Task: estimate the hybrid DFT (HSE06) result for a Si dangling bond with three N back-bonds plus an added S atom near the interface between SiO2 and Si3N4 (in the amorphous Si3N4, 6.8 Å away from interface 1) (remark: one site in one model; the site was built around H, so may be tight; a lower structure may be missing; the passivant doesn't stay bonded at the defect; the defect moves or rebonds away from this site; its rebonding leaves an atom further out short of a bond; not checked against measurements).
Answer: energy gain on capture of a free S atom (positive if bound), Fermi level at the a-Si3N4 valence band maximum 2.79 eV

Task: estimate the DFT (LDA) result for layered hexagonal Al0.75Sc0.25N, held flat, with Zr substituted on 6.25% of cation sites and 2.08% of cation sites left vacant for charge compensation (wz (0001) in-plane lattice, ε∥ = 0%, 1 SQS, Al32Sc12Zr3N48) (remark: not checked against measurements).
Answer: ΔE relative to the wurtzite film 155.3 meV per formula unit

Task: estimate the RPBE-D3//r2SCAN+rVV10 result for ClF3 on bare wurtzite-structured ZnO(10-10) (molecular adsorption, coverage 0.75 nm⁻²) (remark: not checked against measurements; at best metastable, as a reacted form is lower in r2SCAN+rVV10).
Answer: adsorption energy (negative if bound) -1.82 eV

Q: What does r2SCAN-D4//ωB97X-D3(BJ) give for the gas-phase dissociative electron attachment e⁻ + LaH(NEtMe)2 → La(NEtMe)2 + H⁻ (remark: not checked against measurements)?
A: The thermochemical threshold at 0 K is 2.17 eV.

Q: What does DD-r2SCAN give for Al on Hf's site next to a vacancy of O in monoclinic HfO2 [P21/c] (on the O site with 3 Hf neighbours at a mean 2.08 Å, net spin 1 μB at charge +2 and 0 μB at charge +1, in a metastable form at charge +1) (remark: such values missed their lab check)?
A: The effective harmonic phonon energy of the q = +2 potential energy curve in the +2/+1 configuration coordinate diagram is 21 meV, the energy released on relaxing charge state +1 from the equilibrium geometry of charge state +2 to its own is 1.71 eV, the Huang–Rhys factor S for relaxation in charge state +1 from the geometry of charge state +2 is 52, the effective harmonic phonon energy of the q = +1 potential energy curve in the +2/+1 configuration coordinate diagram is 30 meV and the PL FWHM (0 K, electron capture, initial charge +2) is 0.50 eV.

Q: What does DFT (r2SCAN) give for an In atom (bonded to 6 O; 2.79 Å from the defect) at interstitial H (charge +1; as a hydroxyl; nearest metals Ga at 2.6 Å, In at 2.6 Å, In at 2.8 Å, In at 3.0 Å and In at 3.3 Å) in amorphous indium gallium zinc oxide with an atomic ratio of In:Ga:Zn = 4:1:1 (remark: not checked against measurements; a learned potential made the glass; the structure isn't a minimum in HSE06; includes a lasting rearrangement of the glass; without the cell's charged background, about 0.2 eV higher per unit of positive charge; with the core hole its sign may differ)?
A: The initial-state contribution to the In 1s binding energy shift from the average over In atoms in the defect-free film is 0.10 eV and the initial-state chemical shift of the In 1s XPS binding energy from the same atom's defect-free value is 0.11 eV.

Task: estimate the rev-vdW-DF2 result for the solid form of Cu4(C3H9O3P)4(O2CCF3)4 containing the C3H9O3P moiety (SMILES COP(OC)OC) (molecular solid with P-1 symmetry, 2-formula-unit primitive cell, idealized ordered version of a disordered crystal) (remark: this method missed its lab check on differences between like compounds; melting and decomposition are ignored; this method overstates metal-organics' vapor pressures, on average over tenfold; this functional's sublimation energies depend on the pseudopotentials).
Answer: base-10 logarithm of the vapor pressure in Pa at 125 °C 0.0

Q: What does DD-PBE0 on HSE06 geometries give for the Ca-Fe pair (Ca_Ga–Fe_Ga) in beta-Ga2O3 [C2/m] (charge -1, spin 5/2, on the Ga site with 6 O at a mean 2.00 Å and the Ga site with 6 O at a mean 2.00 Å, about C1 symmetry, nucleus: O with 3 Ga at 1.85 to 2.11 Å and 1 Fe at 2.08 Å, 2.08 Å from the atom with the most spin)?
A: The ¹⁷O hyperfine coupling (Axx + Ayy + Azz)/3 is -9.73 MHz, the ¹⁷O dipolar hyperfine coupling T (A∥ = a_iso + 2T) is -2.93 MHz, the ¹⁷O NQCC is -2.87 MHz and the atomic spin population (Voronoi partitioning) is 0.079 electrons.

Task: estimate the ωB97M-V/SMD//B3LYP-D4 result for the OH⁻-induced splitting of the Ti–O bond in a water-solvated titanium silicate cluster (TiF3-OSi(OH)3) (3 more waters included explicitly, 1 mol dm⁻³ etchant, proceeds by hydrolysis) (remark: this method missed its lab check; the metal has fewer neighbors than in many solids, so may react far more easily than its film; the metal may hold too few waters; ωB97M-V's barriers on metals are below measured ones; forms with a further bridge, which can be much lower, were left out).
Answer: ΔE‡_elec(gas) contribution to ΔG‡ (25 °C) 41.8 kJ mol⁻¹, solvation part of ΔG_act (continuum model, T = 25 °C) -22.7 kJ mol⁻¹, ΔZPVE term in ΔG‡ (25 °C) 3.3 kJ mol⁻¹, thermal enthalpy correction to ΔG‡ (excluding ZPE) at 25 °C -3.0 kJ mol⁻¹ and −TΔS contribution to ΔG‡ at 25 °C 5.1 kJ mol⁻¹

Task: estimate the DD-PBE0 on HSE06 geometries result for substitutional Ag (Ag_Ge) in diamond-cubic Ge [Fd-3m] (at the measured lattice, charge -2, spin 1/2, about Cs symmetry, nucleus: Ag with 4 Ge at 2.43 to 2.48 Å, part of the defect, 2.48 Å from the atom with the most spin) (remark: transition-metal guests' couplings missed their lab check; probably depends on the cell's size; sensitive to the k-mesh; rough, as it's sensitive to the k-mesh; the orbital term is left out, and may be large).
Answer: ¹⁰⁷Ag isotropic hyperfine parameter A_iso 6.68 MHz and anisotropic ¹⁰⁷Ag hyperfine constant b (A∥ = a + 2b) -11.5 MHz

Q: What does rev-vdW-DF2 give for Ru(Me-amd)2(CO)2 adsorbed on Ru(10-15) precovered with 5.9 Si per nm² (1.69 nm² cell, Me-amd: N,N'-dimethylacetamidinate) (remark: this method missed its lab check on clean surfaces; an adsorbed state may be short-lived)?
A: The adsorption energy E_ads (negative = bound) is -2.66 eV.

Task: estimate the DFT (r2SCAN) result for a freestanding 0.84-nm-thick (10-10)-oriented thin film of molybdenum phosphide (MoP) [P-6m2] (asymmetric slab of 6 atomic layers, ordered O adlayer (9.7 atoms/nm²) on the P-terminated top surface).
Answer: relaxed d_1,2 (top layer = 1) 0.938 Å, relaxed d_2,3 (top layer = 1) 1.857 Å and relaxed d_3,4 (top layer = 1) 0.962 Å

Q: What does rev-vdW-DF2 give for Si3H8* → SiH3SiH2* + SiH3* on C54-TiSi2(111) (Si-terminated) with 4.4 CH3CH(CH3)O/nm² preadsorbed (A = 1.36 nm²) (remark: this method missed its lab check on clean surfaces' barriers; the surface itself rearranges; the layer rearranges into a lower form than its reference; an adsorbed state may be short-lived; it may split as it lands; the layer has a lower arrangement that the search missed; the saddle has no imaginary mode on a rigid slab; counts from the reactant's rearranged layer; the top may be too high, as its layer is in a higher form than the reactant's; the search may have missed a lower arrangement of the layer)?
A: The reaction barrier measured from the adsorbed reactant is 2.45 eV.

Q: What does ωB97M-V//ωB97X-D3(BJ) give for the reactant complex for gas-phase abstraction from Zn(CH3)2 by atomic oxygen to give Zn(CH2)(CH3) and OH (total spin 1) (remark: not checked against measurements; a structure keeps a stray imaginary mode)?
A: The enthalpy minus the summed enthalpies of the isolated reactants, all at 298 K is -66.5 kJ mol⁻¹.

Q: What does PBEsol (partly with r2SCAN force constants) + T-matrix and Boltzmann transport give for a substitutional Pb impurity at the In site (Pb_In) in zinc indium gallium oxide (ZnInGaO4) [R3m] (ordered approximant, 1e20 defects/cc, each with charge +1, excl. free-carrier scattering, directional avg.) (remark: the same calculation in r2SCAN missed its lab check on dopants that give free carriers; the defect's scattering is probably a little low; the real, disordered material conducts heat much less well)?
A: The lattice thermal conductivity κL at 300 K including only the force-constant perturbation of the defect is 22.2 W/(m K).

Task: estimate the rev-vdW-DF2 result for *SiCl3I → *SiCl3 + *I on the Si/Ti-terminated Ti5Si3(0001) facet (remark: the program warned about an electronic state; it probably has a faster way to split).
Answer: Si-I bond length in the transition state (breaking bond) 3.48 Å, abs(ν_imag) at the TS, rigid slab 44 1/cm, Q_ads^TS (Bader, net) -1.32 e and ZPE correction to Ea,fwd -0.01 eV

Task: estimate the PBEsol on HSE06 geometries result for W on Zr's site in monoclinic ZrO2 [P21/c] (charge +1, spin 1/2, about C1 symmetry).
Answer: N↑ − N↓ summed over all O atoms 0.24 electrons, N↑ − N↓ summed over all W atoms 0.68 electrons and N↑ − N↓ summed over all Zr atoms 0.08 electrons

Q: What does r2SCAN+rVV10 give for the reaction H(surface) + HCl(g) → Cl(surface) + H2(g) on 4H-SiC(000-1), with one H on each top C atom, after replacing 6.1 H per nm² by Cl (0.98 nm² cell) (remark: this method missed its lab check on metals; on the hexagonally stacked one of this polytype's two terraces)?
A: The average ΔE of reaction over the coverage range from zero to the present coverage is 0.94 eV and the mean differential reaction energy over the coverage step from 3.1 per nm² to this coverage is 1.16 eV.

Task: estimate the transition-state theory on HSE06-D3(BJ)//r2SCAN+rVV10 result for the etch step (*N)2(*NH)SiH + H2O(g) → (*N)2SiH(OH)···*NH2 (H2O adding across the Si-N back bond (to *NH)) on β-Si3N4(0001) with surface group densities of 6.0 nm⁻² for NH2 and 6.0 nm⁻² for NH (in-plane cell area of 1.50 nm²) (remark: r2SCAN+rVV10 missed its lab check on barriers).
Answer: log10 of the rate constant in s⁻¹ for reaction from the adsorbed state at 25 °C -15.7 and log10 of the rate constant in s⁻¹ for reaction from the adsorbed state at 250 °C -3.6

Q: What does LAK on r2SCAN geometries give for a Ga atom (bonded to 4 O; 3.56 Å from the defect) at an O vacancy with one H 2.1 Å away (charge -1; as H on metal; the missing O was bonded to 1 In, 1 Ga and 1 Zn; the metals nearest to the vacant site are Zn at 1.5 Å, Ga at 1.6 Å, In at 2.4 Å, Ga at 3.1 Å and Zn at 3.3 Å) in amorphous indium gallium zinc oxide with an atomic ratio of In:Ga:Zn = 1:3:2 (remark: such values missed their lab check; a learned potential made the glass; the structure isn't a minimum in HSE06; metals trap two of the electrons, and in HSE06 such forms are almost never as stable as charge +1)?
A: The NQCC C_Q for Ga-71 is -8.2 MHz.

Q: What does ωB97X-D3(BJ) give for the transition state of the gas-phase protolysis Rh(MeCp)(chd) + CH3SH → Rh(CH3S)(chd) + MeCpH (singlet path; MeCpH: 1-methylcyclopentadiene, chd: 1,3-cyclohexadiene)?
A: The r(Rh–C) for the bond being broken is 2.35 Å, the Rh-C Mayer bond order (breaking bond) is 0.70, the r(H–S) for the bond being broken is 1.66 Å, the H-S Mayer bond order (breaking bond) is 0.46, the incipient Rh–S bond distance is 2.33 Å and the Mayer's bond order for the nascent rhodium-sulfur bond is 0.70.

Q: What does DFT (r2SCAN) give for the Sc-N pair (Sc_Al–N_i) in wurtzite AlN [P6_3mc] (charge -1, atom: Sc with 5 N at 2.05 to 2.11 Å, part of the defect)?
A: The QTAIM atomic charge of Sc in the ground state is 1.82 e.

Task: estimate the HSE06+rVV10 on r2SCAN+rVV10 geometries result for single Ga atom on freestanding 1H-phase WSe2 monolayer with both Se atoms removed from each of two neighbouring columns (adsorption site, 77-atom periodic sheet).
Answer: HOMO energy relative to the vacuum level on the atom's side -5.40 eV and lowest unoccupied eigenvalue aligned to the electrostatic vacuum potential on the atom's side -4.49 eV

Task: estimate the r2SCAN+rVV10 result for the band of the bend of OH bonded to Si (the higher in wavenumber of 2 such; one mode per cell) at the reacting site after the step Ge-O-H* + Hf(NMe2)4 → Ge-O-Hf(NMe2)3* + HNMe2 (earlier: GeCl4 binds at O-H and loses Cl as HCl, then H2O replaces the grafted group's Cl with OH, releasing HCl (three times)) on α-cristobalite SiO2(101) slab bearing 4.9 single silanols (≡Si-OH) per square nanometer of surface (simulation cell of 1.6 nm²) (remark: the product may have lower forms).
Answer: portion of the band attributable to the stated motion 68 %

Q: What does r2SCAN+rVV10 with HSE06 band edges give for a Ta interstitial defect (Ta_i) in ordered Mg0.75Cd0.25Te [P-43m] (atomically ordered alloy, each species in equilibrium with its pure elemental phase) (remark: a lower state may be missing; not checked against measurements)?
A: The defect formation energy E^f for a mid-gap Fermi level is 3.72 eV and the ground-state defect charge for EF − EV = Eg/2 is 2 e.

Task: estimate the r2SCAN+rVV10 on rescaled rev-vdW-DF2 geometries result for the Si-terminated NiSi2(111) slab with one Sc atom substituted for Si in its uppermost atomic plane (remark: the same calculation in rev-vdW-DF2 missed its lab check on pure metals).
Answer: substitutional formation energy E_form (Sc supplied by solid scandium, Si removed to solid silicon) -1.00 eV and energy change on moving the impurity to this site from an equivalent site 4.6 Å below the surface -0.58 eV

Q: What does hybrid DFT (HSE06) give for the F-H pair (F_O–H_i) in hafnon (HfSiO4) (charge -1, spin 1/2, about C1 symmetry, nucleus: Si with 1 H at 1.47 Å, 3 O at 1.65 to 1.67 Å and 1 F at 1.98 Å, 3.59 Å from the atom with the most spin) (remark: this charge is never the stable one; the isotropic part lacks core polarization)?
A: The eigenvalue of A(²⁹Si) closest to zero is -121 MHz, the middle principal silicon-29 HFC value by magnitude is -121 MHz and the largest-magnitude principal value of the ²⁹Si hyperfine tensor is -130 MHz.

Task: estimate the DFT (r2SCAN) result for a Zn atom (bonded to 4 O at 1.94 to 2.02 Å) in amorphous Ga-Zn oxide (Ga:Zn = 2:1) (defect-free, quenched sample 4) (remark: such values missed their lab check; a learned potential made the glass).
Answer: ⁶⁷Zn quadrupole coupling constant (C_Q) 18.8 MHz and quadrupolar asymmetry parameter ηQ 0.57

Task: estimate the binary-encounter-Bethe (BEB) theory on G0W0 levels//ωB97X-D3(BJ) result for gaseous WOBr (name: bromooxotungsten) (remark: not checked against measurements).
Answer: total electron impact ionisation cross-section at 10 eV 0.147 Å², total electron impact ionisation cross-section at 12 eV 0.726 Å², total electron impact ionisation cross-section at 15 eV 2.45 Å², total electron impact ionisation cross-section at 20 eV 5.13 Å², total electron impact ionisation cross-section at 30 eV 8.32 Å² and total electron impact ionisation cross-section at 50 eV 10.6 Å²

Task: estimate the DFT (r2SCAN) result for cleavage on the (111) plane of Ir3Ta [Pm-3m] (L12 structure, cut between atomic planes 2.25 Å apart, with Ir and Ta outermost on both sides).
Answer: rigid-body separation energy E_sep at a crack opening of 0.15 Å 0.221 J m-2, rigid-body separation energy E_sep at a crack opening of 0.3 Å 0.732 J m-2, rigid-body separation energy E_sep at a crack opening of 0.45 Å 1.373 J m-2, rigid-body separation energy E_sep at a crack opening of 0.51 Å 1.641 J m-2, rigid-body separation energy E_sep at a crack opening of 0.6 Å 2.042 J m-2 and rigid-body separation energy E_sep at a crack opening of 0.8 Å 2.883 J m-2

Task: estimate the DFT (r2SCAN) result for Co on La's site in hexagonal La2O3 [P-3m1].
Answer: shortest Co–O bond length, q = -3 1.85 Å and off-center displacement of Co (charge state -3) 1.18 Å

Q: What does r2SCAN+rVV10 give for the reaction Ta-N + HCl → Ta-Cl + H-N of one molecule with one Ta-N bond in a-Ta3N5 (one bond chosen for a low-lying TS, d(Ta–N) = 1.92 Å, ∠Ta–N–Ta = 104° and 141° from this bond, 5 N on the attacked Ta, 3 Ta on the leaving N) (remark: a learned potential made the glass)?
A: The calculated Eg (Γ point, unreacted cell without the molecule) is 1.62 eV.